Computed values

r²SCAN predicts that RuGe2 in Cmce has a heat of formation of -0.1 eV/atom.
GGA-PBEsol gives NdCu₂GeP in I4mm a heat of formation of -0.7 eV/atom.
r²SCAN predicts that cubic TiRhPdGa in No. 216 has a heat of formation of -0.8 eV/atom.
TM gives cubic Mn<sub>4</sub>CoIr<sub>7</sub>Al<sub>4</sub> in No. 215 (remark: doubtful: it includes the strain energy of another functional's geometry) a heat of formation of -0.6 eV/atom.
vdW-DF-cx gives orthorhombic Pt<sub>2</sub>Se<sub>3</sub> in No. 63 (remark: doubtful: it includes the strain energy of another functional's geometry) a heat of formation of -0.1 eV/atom.
r²SCAN gives Hg2AgSb in Amm2 (remark: doubtful) a heat of formation of 0.1 eV/atom.
rev-vdW-DF2 predicts that LaHBrI in P3m1 has a heat of formation of -1.7 eV/atom.
revTPSS gives cubic FeRhPdGa in No. 216 (remark: doubtful: it includes the strain energy of another functional's geometry) a heat of formation of -0.4 eV/atom.